Calculated properties

Calculations on the initially bare (111) surface of Cu₂O after replacing 2.4 O per nm² with 2 Cl each (1.24 nm² surface cell) with r2SCAN+rVV10 (remark: a rebuilt layer, which a real surface needn't reach) yield a mean Bader charge before the modification (lifted surface Cu bonded to 3 Cl of the added atoms) of 0.65 e, a mean Bader charge after the modification (lifted surface Cu bonded to 3 Cl of the added atoms) of 0.58 e, a mean length of the intact back bonds to Cu before the modification (lifted surface Cu bonded to 3 Cl of the added atoms) of 2.379 Å and a mean length of the intact back bonds to Cu after the modification (lifted surface Cu bonded to 3 Cl of the added atoms) of 2.523 Å.

With r2SCAN ΔSCF on r2SCAN+rVV10 geometries, we obtain for an O atom (in C5HF6O2; bonded to C, and to Y of the surface; one of 2 alike) of reacted hexafluoroacetylacetone (enol) (split into C5HF6O2 (on Y) and H (on O)) on bixbyite Y₂O₃(111) fluorinated to 3.1 bridge-bonded F atoms nm⁻² (areal coverage of 0.52 per square nanometer) (remark: its lab check passed, but had no case like this; other products may be lower) an initial-state part of the O 1s shift (relative to the substrate's own line) of 2.30 eV.

Calculations on the sixth intermediate in the aqueous cleavage of the Si-N bond of SiF2-NH in the ring SiF2NH(SiH2NH)2 (a cluster model of silicon nitride) by water (helped by H3PO4) (3 further explicit waters, etchant at 1 mol/L, associative path; at this point: adduct) with ωB97M-V/SMD//B3LYP-D4 yield a Si-N Wiberg bond order (bond to the leaving group) of 0.77, an intrinsic atomic orbital charge on the central Si of 1.91 e, an intrinsic atomic orbital charge on the leaving N of -1.20 e and a Si-O Wiberg bond order (new bond) of 0.71.

Calculations on the removal of one surface atom as SiI3(g) on H-capped 4H-SiC(0001̄) with 12.2 H per nm² swapped for I (one H on every top C before exchange) (0.98 nm² surface cell) with RPBE//r2SCAN+rVV10 (remark: not checked against measurements; a rebuilt layer, which a real surface needn't reach; an upper bound; on the hexagonally stacked one of this polytype's two terraces) yield a removal energy (at the easiest site found, with any ligands taken from the surface) of 1.91 eV.

With PBEsol ΔSCF on r2SCAN+rVV10 geometries, we obtain for a C atom (in C7H12NOZr; bonded to H, 2 C and Zr; one of 5 alike) of the adsorbed product of the step O-Zr(C5H5)(NMe2)2* + H2O → O-Zr(C5H5)(NMe2)(OH)* + HNMe2 (earlier: ZrCp(NMe2)3 binds at O-H and loses NMe2 as HNMe2) on amorphous Ta₂O₅ surface with OH at an areal density of 4.7 nm⁻² (areal coverage of 0.79 per square nanometer) (remark: not checked against measurements; one small patch, and a learned potential made the glass; the surface is metastable, as it has a lower form; the product may have lower forms) a core-level C 1s binding-energy shift (relative to C bonded to H, 2 C and Zr in gaseous ZrCp(NMe2)3) of -0.10 eV.

With CCSD(T)//ωB97X-D3(BJ), we obtain for the gas-phase ligand-exchange reaction WOF₄ + In(CH₃)₃ → WO(CH₃)F₃ + In(CH₃)₂F (remark: not checked against measurements) a reaction enthalpy at 298 K of 18.0 kJ/mol.

Calculations on a C atom (bonded to 2 C and Co) of intact adsorbed dicobalt hexacarbonyl tert-butylacetylene on pristine (0001) facet of β-phase Si₃N₄ (areal coverage of 0.67 per square nanometer) with r2SCAN ΔSCF on r2SCAN+rVV10 geometries (remark: its lab check passed, but had no case like this; the surface is metastable, as it has a lower form; partly dissociated, with a bond stretched by over 18%; at best metastable, as a reacted form is lower; a bond of the surface opens) yield a core-level C 1s binding energy (from the vacuum level of the adsorbate-free surface, calibrated to one measured line) of 288.39 eV.

With LDA on r2SCAN+rVV10 geometries, we obtain for a polar Pca2_1 Hf₀.₅Zr₀.₅O₂(001) slab between the Ti faces of two TiN(111) electrodes shorted together (8 cation planes thick, ordered alloy, rock-salt TiN strained to fit the film, single domain, polarization counted from cubic fluorite, with Al in place of all the outermost cations and 1/2 O removed for each outermost cation at its top interface, polarized toward the top interface) (remark: not checked against measurements; an interface reacted; the reference film became distorted at an interface) a shift of the top interface's electron barrier from the stoichiometric interface's of 0.13 eV.

With r²SCAN, we obtain for an O atom (bonded to 1 Ga and 2 Zn; 2.64 Å from the defect) at an O vacancy with one H 2.2 Å away (charge -1; as H on metal; the missing O was bonded to 3 Ga; the metals nearest to the vacant site are Ga at 1.6 Å, Ga at 1.6 Å, Ga at 2.5 Å, Ga at 3.2 Å and Ga at 3.3 Å) in amorphous indium gallium zinc oxide with an atomic ratio of In:Ga:Zn = 1:3:2 (remark: not checked against measurements; a learned potential made the glass; metals trap two of the electrons, and in HSE06 such forms are almost never as stable as charge +1; without the cell's charged background, about 0.2 eV higher per unit of positive charge; with the core hole its sign may differ) an initial-state O 1s binding-energy shift (relative to its element's mean in the defect-free film) of -0.45 eV and an initial-state O 1s binding-energy shift (relative to the same atom without the defect) of -0.19 eV.

With harmonic transition-state theory on r2SCAN+rVV10//rev-vdW-DF2, we obtain for the reaction HI* → H* + I* on Ru(0001) precovered with 1.9 chd per nm² (1.59 nm² cell, chd: 1,3-cyclohexadiene) (remark: the same calculation in rev-vdW-DF2 missed its lab check on clean surfaces' barriers; the saddle is mainly another motion than the bond's breaking) a log10 of the forward rate constant in s⁻¹ (200 °C) of 11.6, a log10 of the forward rate constant in s⁻¹ (300 °C) of 11.8, a log10 of the forward rate constant in s⁻¹ (400 °C) of 12.0 and a log10 of the backward rate constant in s⁻¹ (300 °C, per site at unit coverages) of -8.5.

With HSE06, we obtain for an N dangling bond (backed by three Ga) near the interface of Si₃N₄ on GaN(11̄00) (interface 1, 0.8 Å into the GaN, Fermi level at the valence-band maximum of GaN, relative to the H₂ molecule) (remark: one site in one model; the carrier is trapped on other atoms nearby; not checked against measurements) a formation energy from the H-passivated site (charge 0) of 2.51 eV.

Calculations on a Si atom (in Cl3Si; bonded to 3 Cl, and to N of the surface) of reacted SiCl4 (split into Cl3Si (on Ga and N) and Cl (on Ga)) on pristine GaN (101̄0) facet (areal coverage of 1.01 per square nanometer) with PBEsol ΔSCF on r2SCAN+rVV10 geometries (remark: not checked against measurements; other products may be lower) yield a core-level Si 2p3/2 binding-energy shift (relative to Si bonded to 4 Cl in gaseous SiCl4) of -1.91 eV.

With transition-state theory with Eckart tunneling on PW6B95-D3(BJ)//ωB97X-D3(BJ), we obtain for the gas-phase abstraction Rh(acac)(cod) + CH3 → Rh(CH3C(O)CHC(CH2)O)(cod) + CH4 (acac: acetylacetonate, cod: 1,5-cyclooctadiene) (remark: not checked against measurements) a log10 of the rate constant in cm³ molecule⁻¹ s⁻¹ (100 °C, high-pressure limit) of -16.7, a log10 of the rate constant in cm³ molecule⁻¹ s⁻¹ (200 °C, high-pressure limit) of -16.0, a log10 of the rate constant in cm³ molecule⁻¹ s⁻¹ (300 °C, high-pressure limit) of -15.5 and a log10 of the rate constant in cm³ molecule⁻¹ s⁻¹ (400 °C, high-pressure limit) of -15.1.

With LAK on r2SCAN geometries, we obtain for an O atom (bonded to 2 In and 2 Zn; 3.04 Å from the defect) at an O vacancy holding one H (charge -1; as H on metal; the missing O was bonded to 1 In, 1 Ga and 2 Zn; nearest metals Ga at 2.0 Å, Zn at 2.1 Å, Zn at 2.1 Å, In at 2.5 Å and Ga at 3.3 Å) in amorphous indium gallium zinc oxide with an atomic ratio of In:Ga:Zn = 3:1:2 (remark: such values missed their lab check; a learned potential made the glass; it may ionize in a larger cell; metals trap two of the electrons, and in HSE06 such forms are almost never as stable as charge +1) a quadrupole coupling C_Q of ¹⁷O of -1.58 MHz.

Calculations on the reaction Rh(acac)(cod)* → Rh(cyclo[CH2CH2CHCHCH2CHCHCH])(acac)* + H* on Rh(211) precovered with 7.9 NH per nm² (1.78 nm² cell, acac: acetylacetonate, cod: 1,5-cyclooctadiene) with optB88-vdW//rev-vdW-DF2 (remark: the same calculation in rev-vdW-DF2 missed its lab check on clean surfaces' barriers; the surface itself rearranges; any barrier to entering the layer is left out) yield an energy of the transition state relative to the gas-phase reactant of -0.23 eV.

Calculations on Nb on Al's site in a stack of amorphous Al2O3 between Ru(0001) electrodes (2.1 Å from the electrode's outer plane at interface 1, at a site bonded to 3 O + 2 Ru, 10.5×10¹³ per cm²) with r²SCAN (remark: one site in one model; not checked against measurements) yield a formation energy at the electrode's Fermi level (against bcc Nb and fcc Al) of 1.52 eV.

Calculations on gaseous ZrF2(NMe2) (name: (dimethylamido)difluorozirconium) with G0W0@ωB97X-D3(BJ)//ωB97X-D3(BJ) (remark: not checked against measurements) yield a binding energy of occupied level 13 (counted from the highest, with levels of like energy grouped) of 20.4 eV, a binding energy of occupied level 14 (counted from the highest, with levels of like energy grouped) of 23.4 eV, a binding energy of occupied level 15 (counted from the highest, with levels of like energy grouped) of 27.7 eV, a binding energy of occupied level 16 (counted from the highest, with levels of like energy grouped) of 33.7 eV, a binding energy of occupied level 17 (counted from the highest, with levels of like energy grouped) of 34.8 eV and a binding energy of occupied level 18 (counted from the highest, with levels of like energy grouped) of 36.6 eV.

Calculations on an In atom (bonded to 5 O; 3.19 Å from the defect) at an O vacancy holding two H (charge +2; as one H on metal and a hydroxyl; the missing O was bonded to 2 In and 2 Zn; nearest metals Zn at 2.2 Å, In at 2.2 Å, Zn at 2.3 Å, In at 2.6 Å and In at 2.9 Å) in amorphous In-Zn oxide (In:Zn = 2:1) with r²SCAN (remark: not checked against measurements; a learned potential made the glass; includes a lasting rearrangement of the glass; without the cell's charged background, about 0.2 eV higher per unit of positive charge; with the core hole its sign may differ) yield an initial-state In 1s binding-energy shift (relative to its element's mean in the defect-free film) of 0.05 eV and an initial-state In 1s binding-energy shift (relative to the same atom without the defect) of -0.06 eV.

With r2SCAN molecular dynamics, we obtain for one impact of a neutral 25 eV Ar atom on initially bare TiN(100), after adding 8.4 O per nm² (0° incidence, line of flight 1.91 Å from O located 0.2 Å above the top and 0.89 Å from N located 2.0 Å under the top, surface temperature 0 K) (remark: one trajectory, not a mean) a kinetic energy of the atoms that stay (at the run's end, after 393 fs) of 3.94 eV, a gain in potential energy (at the run's end, after 393 fs) of 7.48 eV and an energy carried off by the damping that stands for the surrounding solid (at the run's end, after 393 fs) of 12.05 eV.

Calculations on diffusion of the pair of substitutional Mg and a vacancy on Ni sites along the (110) twin boundary in MnP-type NiSi with GGA-PBEsol (remark: not checked against measurements; the defect's lowest form includes an antisite, and might come apart) yield a segregation energy from the same defect in bulk NiSi (negative if bound) of -1.48 eV.

With GGA-PBEsol, we obtain for randomly distributed Ti_Al substitutional defects in titanium trialuminide in I4/mmm (D0_22, concentration 3.1/100 of all sites, i.e. 4% of the Al sublattice, initialized ferromagnetically) (remark: relaxed without spin) a rough share of the projected density of states at the Fermi level (on Ti) of 91 % and a rough share of the projected density of states at the Fermi level (on Al) of 9 %.

With PBEsol on HSE06 geometries, we obtain for the Mg-S pair (MgHf–SO) in monoclinic hafnium dioxide (charge -1, spin 1/2, on the O site with 3 Hf at a mean 2.08 Å, about C1 symmetry, nucleus: Hf with 6 O at 2.09 to 2.22 Å and 1 S at 2.47 Å, 2.47 Å from the atom with the most spin) (remark: this charge is never the stable one; the isotropic part lacks core polarization) an isotropic ¹⁷⁷Hf hyperfine coupling a of -11.2 MHz and an axial ¹⁷⁷Hf hyperfine coupling b (A∥ = a + 2b) of -0.44 MHz.

With r2SCAN+rVV10, we obtain for the etch step (*O)2SiF2 + HF(g) + NH3(g) → (*O)SiF3 + *OH + NH3(g) (HF breaking the Si-O back bond, with NH3 as the proton's relay; once the site has reacted with 1 HF) on amorphous SiO₂ surface bearing 4.1 OH per square nanometre (Si site with initial d(Si–F) = 1.57, 1.57 Å and d(Si–O) = 1.61, 1.61 Å, 1.45 nm² supercell) (remark: not checked against measurements; one patch of a glass that a learned potential made; one site of one small amorphous model; the surface is metastable, as it has a lower form) a reaction energy (from the separated reactants to the separated products) of -0.41 eV, a reaction energy (from the separated reactants to the separated products, at the best site found) of -0.66 eV and a reaction energy (from the separated reactants to the adsorbed products, before desorption) of -1.19 eV.

With HSE06, we obtain for Bi on Si's site in Si2N2O in Cmc21 (charge 0, spin 1/2, about C1 symmetry, nucleus: O with 1 Si at 1.63 Å and 1 Bi at 2.10 Å, with the most spin) an isotropic ¹⁷O hyperfine coupling a of -88.0 MHz, an axial ¹⁷O hyperfine coupling b (A∥ = a + 2b) of -52.6 MHz, a net spin on the atom (in its Voronoi cell) of 0.294 electrons, a net s spin on the atom (in its PAW sphere) of 0.012 electrons and a net p spin on the atom (in its PAW sphere) of 0.266 electrons.